{"compound": "Y5GaN6", "space_group": "P2/m, No. 10", "method": "DFT-HSE06", "calculated density [g/cm^3]": 6.005, "average nearest-neighbor distance ⟨dNN⟩ [angstrom]": 2.344, "cell parameter a [angstrom]": 5.928, "b [angstrom]": 3.371, "c [angstrom]": 8.282, "β angle of the conventional unit cell [deg]": 91.49}
{"compound": "HfSn2S6", "space_group": "R-3, No. 148", "system": "under 1 GPa", "method": "r²SCAN+D3(BJ)", "cell volume per atom [A^3/atom]": 22}
{"compound": "GaAl3N4", "space_group": "C2/m, No. 12", "system": "biaxially strained by -2% in the (001) plane", "method": "OFR2", "cell volume per atom [A^3/atom]": 8}
{"compound": "AlGa3Se4Te2", "space_group": "Cm, No. 8", "method": "DFT-HSE06", "calculated minimum direct energy gap [eV]": 1.817}